Simulation summary

[GW (G₀W₀@PBE)] CuPt-type InAlP2: theoretical smallest direct gap = 2.375 eV [experimental value: Al0.5In0.5P (alloy, F-43m): smallest direct gap = 2.61 eV (film, 6e+17 carriers per cm³, p-type cladding layer in laser structure, photoreflectance)]
[PBEsol] zirconium orthogermanate (ZrGeO4) in Cmmm: elastic Debye temperature = 646.6 K
[r2SCAN] AlGaN2 in P3m1, biaxial ε_∥ = -3%, (11-20) plane: energy relative to the unstrained cell = 25.66 meV/atom, mean in-plane stress, positive in tension = -12.57 GPa
[PBE+D3(BJ)] HfPtTe4 in P2/m: density of states within about 0.2 eV of the Fermi level = 0.379 states/eV per atom
[r2SCAN] Pt4B3 in C2/c: volume = 12 Å³ per atom
[rev-vdW-DF2] CoCu in R-3m (remark: doubtful: it includes the strain energy of another functional's geometry): energy relative to the C2/m structure = 3.90 meV/atom
[MACE-MPA-0 (machine-learned potential)] ScYAl2O6 in P4/mmm: energy of formation = -3.2 eV per atom
[MACE-MPA-0 (machine-learned potential)] Pd5CdSe in P4/mmm: volume = 17 Å³ per atom
[LDA] NiCdIn8 in C222: density of states within about 0.2 eV of the Fermi level = 0.433 states/eV per atom
[PBE+SOC] molybdic oxide (MoO3), isolated sheet, biaxial in-plane strain ε = -1.5%: theoretical smallest direct gap = 2.236 eV
[rev-vdW-DF2] tungsten dibromide dioxide (WO2Br2) in Pmma, -0.5% [100] uniaxial strain (remark: doubtful): mean electron mass = 0.40 electron masses
[PBE] ZnPtO3 in Cmcm: volume = 11 Å³ per atom
[MACE-MPA-0 (machine-learned potential)] Al4AsPSe3 in P-6m2: volume = 23 Å³ per atom
[PBEsol] VMo3N4 in P-3m1, biaxial ε_∥ = -1%, (0001) plane: density of states within about 0.2 eV of the Fermi level = 0.403 states/eV per atom, energy relative to the unstrained cell = 4.758 meV/atom, mean in-plane stress, positive in tension = -7.817 GPa
[PBE] HgSiSb2 in R3m: volume = 32 Å³ per atom
[PET-MAD-S 1.6 (machine-learned potential)] Cu3CSe in Amm2, +1.6% [010] uniaxial strain: volume = 13 Å³ per atom
[PBEsol] Mg2CdZnSe4 in P4mm: energy of formation = -0.8 eV per atom
[PBE] sodium ferrite (NaFeO2) in C2/m, biaxial ε_∥ = -1%, (100) plane: longest distance from Na to its first shell of neighbours = 2.376 Å, strain normal to the (100) plane = 0.690 %
[r2SCAN+rVV10] CrSO6 in P4mm: density of states within about 0.2 eV of the Fermi level = 0.147 states/eV per atom
[TPSS] In3AlN4 in Cm, biaxial ε_∥ = +0.75%, (001) plane: energy relative to the unstrained cell = 0.919 meV/atom, mean in-plane stress, positive in tension = 1.632 GPa
[SevenNet-l3i5 (machine-learned potential)] ZrTiN2 in P4/mmm, -0.5% biaxial strain in the (110) plane: energy relative to the unstrained cell = 1.030 meV/atom, mean in-plane stress, positive in tension = -3.009 GPa
[PBEsol] SnSiC2 in P3m1: theoretical smallest direct gap = 1.954 eV
[GFN1-xTB (tight binding)] SnGeSi14 in P-42m: shear modulus (Hill average) = 41.79 GPa, Young's modulus (Hill average) = 107.3 GPa, elastic constant C11 = 123.9 GPa, elastic constant C12 = 61.37 GPa, elastic constant C13 = 62.30 GPa, elastic constant C33 = 124.0 GPa
[PBEsol] TiNiAl2 in I4/mmm, +3% [001] uniaxial strain: theoretical band gap = 0.0 eV